{"formula": "OY2", "sg": "#164", "xc": "DFT (r2SCAN)", "D_calc [g cm⁻³]": 5.208, "mean nearest-neighbour distance [Å]": 2.434, "a [Å]": 3.542, "length of lattice vector c [Å]": 5.687, "⟨dNN⟩ (Y site, 3-fold coordination) [Å]": 2.434}
{"formula": "C6H6In2F2O4", "sg": "#2", "case": "under an applied pressure of 0.5 GPa", "xc": "r2SCAN+D3(BJ)-ATM", "computed lowest direct band-gap energy E_dir [eV]": 3.542}
{"formula": "Ga4Mn2RhRu5", "sg": "#8", "xc": "DFT-PBEsol", "remark": "not the ground state", "atomic volume [Å3/atom]": 13}
{"formula": "Al5Mn2Sc", "sg": "#139", "xc": "SOGGA11", "remark": "doubtful: it includes the strain energy of another functional's geometry", "E_f [eV per atom]": -0.3}